DFT results

According to r2SCAN, an O vacancy holding two H (charge +1; as H2; the missing O was bonded to 1 Ga and 2 Zn; nearest metals Ga at 1.8 Å, Zn at 2.6 Å, Zn at 2.8 Å, In at 3.1 Å and Ga at 3.7 Å) in amorphous InGaZnO4 of low density (4.75 g/cm³) (remark: not checked against measurements; a learned potential made the glass; the structure isn't a minimum in HSE06; this form is never the stable one in HSE06) has a standard deviation of the whole ESR pattern from In, Ga and H hyperfine splittings of 118.4 mT, a standard deviation of the whole ESR pattern from In, Ga and H hyperfine splittings (without the nucleus that adds most) of 3.3 mT and a participation ratio of the spin (as a share of a cell of about 170 atoms) of 0.023. At the LAK on r2SCAN geometries level, an O vacancy holding one H (charge 0; as H on metal; the missing O was bonded to 3 Ga; nearest metals Ga at 1.8 Å, Ga at 1.8 Å, Ga at 2.5 Å, Ga at 3.1 Å and Ga at 3.4 Å) in amorphous Ga2O3 (remark: not checked against measurements; a learned potential made the glass; this form is never the stable one in HSE06) shows a standard deviation of the whole ESR pattern from In, Ga and H hyperfine splittings of 110.0 mT, a standard deviation of the whole ESR pattern from In, Ga and H hyperfine splittings (without the nucleus that adds most) of 14.7 mT and a participation ratio of the spin (as a share of a cell of about 180 atoms) of 0.034.